Simulation summary

According to r2SCAN, Al₄GeO₈ in C2/m has a percentage change in lattice constant a for a volume change of 1% of 0.53, a percentage b-axis strain at 1% volumetric strain of 0.20 and a percent change in lattice parameter c per 1% change in volume of 0.24.
According to r²SCAN with spin–orbit coupling, holes in Cu3TaSe3S in R3m has a Seebeck coefficient α for a doping density of 1e+18/cm³ at room temperature of 531 μV K⁻¹, a Seebeck coefficient α for a doping density of 1e+19/cm³ at room temperature of 340 μV K⁻¹, a Seebeck coefficient α for a doping density of 1e+20/cm³ at room temperature of 185 μV K⁻¹ and a Seebeck coefficient α for a doping density of 1e+21/cm³ at room temperature of 69 μV K⁻¹.
At the r2SCAN level, Si(SeO3)2 in P21/c (at 600 K) shows a grain-interior phonon thermal conductivity parallel to a at 100 nm grain size of 6.3 W/(m·K), a κL ∥ b (within one 100 nm grain) of 3.1 W/(m·K) and a κL along c in a single 100 nm grain of 4.8 W/(m·K).
At the r²SCAN with spin–orbit coupling level, ordered CdSe₀.₂₅S₀.₇₅ in Pmn2₁ shows a ratio of a-axis electrical conductivity to relaxation time at 900 K without doping of 0.00060 ×10¹⁸ per Ω m s, a relaxation-time-normalized electrical conductivity of the undoped crystal parallel to the b axis at 900 K of 0.00060 ×10¹⁸ per Ω m s and a σcc/τ at zero doping and T = 900 K of 0.00064 ×10¹⁸ per Ω m s.
At the r²SCAN with spin–orbit coupling level, free holes in ordered BaSe₀.₈S₀.₂ in Immm shows a largest ratio of power factor to scattering time at room temperature of 12 ×10¹⁰ W/(m K² s), a largest ratio of power factor to scattering time at 600 K of 33 ×10¹⁰ W/(m K² s) and a largest ratio of power factor to scattering time at 900 K of 51 ×10¹⁰ W/(m K² s).
At the r²SCAN+rVV10 and r²SCAN level, Sr2SnSeS3 in Ama2 shows an electron–LO-phonon coupling constant αe of 1.65, a polaronic binding energy of a conduction electron of 45 meV, a conduction-band polaron mass of 0.60 mₑ, a Fröhlich polaron coupling constant for holes of 3.36, a hole polaron stabilization energy of 93 meV and a h⁺ polaron eff. mass of 4.1 mₑ.
According to r2SCAN, SrBiO₂(NO₃) in Cm has a max. EO coefficient rij of 2.05 pm/V, a maximum n³r of 12.9 pm/V and a maximum n³r/ε with ε along the applied field of 1.30 pm/V.
At the r²SCAN with spin–orbit coupling level, free carriers (electrons) in PbFCl-type lead fluoride iodide shows a Seebeck coefficient α for a doping density of 1e+18/cm³ at 600 K of -482 μV K⁻¹, a Seebeck coefficient α for a doping density of 1e+19/cm³ at 600 K of -287 μV K⁻¹, a Seebeck coefficient α for a doping density of 1e+20/cm³ at 600 K of -121 μV K⁻¹ and a Seebeck coefficient α for a doping density of 1e+21/cm³ at 600 K of -76 μV K⁻¹.
At the r2SCAN level, ordered Cd₀.₂₅Zn₀.₇₅Se in P-43m shows a mean force-constant self-term for Cd of 100 N/m, a mean force-constant self-term for Zn of 92 N/m and a mean force-constant self-term for Se of 132 N/m.
According to r2SCAN, Na₂Mo₂O₅(SeO₃)₂ in C2/c has an ion-clamped dielectric constant of 3.75, an optical index n of 1.94, an optical birefringence of 0.279, a sub-bandgap reflectance of 0.102, an αel of 26.2 Å³ per formula unit and a highest longitudinal-optic (LO) polar mode frequency of 991 cm⁻¹.
According to r2SCAN, antiperovskite Ce₃AlC has a phonon free energy at 50 K of 27 meV per atom, a phonon free energy at 100 K of 21 meV per atom, a phonon free energy at 200 K of -3 meV per atom, a phonon free energy at 298 K of -38 meV per atom, a phonon free energy at 600 K of -188 meV per atom and a phonon free energy at 1000 K of -446 meV per atom.
At the r2SCAN level, SrP₈N₁₄ in Cmcm shows an ion-clamped dielectric constant of 3.89, a lattice contribution to the permittivity ε_latt of 4.84, an optical index n of 1.97, an optical birefringence of 0.045, a sub-bandgap reflectance of 0.107 and an αel of 31.6 Å³ per formula unit.
At the r²SCAN+U level, SrMoSbO₆ in P-31c (at 300 K) shows a grain-interior phonon thermal conductivity parallel to a at 100 nm grain size of 2.9 W/(m·K), a κL ∥ b (within one 100 nm grain) of 2.9 W/(m·K) and a κL along c in a single 100 nm grain of 1.6 W/(m·K).
At the r²SCAN+rVV10 level, BiSb₃Te₆ in R3m shows a mean force-constant self-term for Bi of 75 N/m, a mean force-constant self-term for Sb of 67 N/m and a mean force-constant self-term for Te of 67 N/m.
At the r²SCAN+U and HSE06 level, AgCoInF₆ in P-31c shows a wavenumber ν̃ of the most intense IR line of 360 cm⁻¹, an integrated molar absorption coefficient of the strongest IR band of 582 km/mol, a total infrared absorption intensity of 1732 km/mol and a highest longitudinal-optic (LO) polar mode frequency of 499 cm⁻¹.
According to HSE06 with spin–orbit coupling, diamond-cubic germanium has an undoped electrical conductivity over relaxation time at 600 K of 0.010 ×10¹⁸ per Ω m s and an undoped electrical conductivity over relaxation time at 900 K of 0.18 ×10¹⁸ per Ω m s.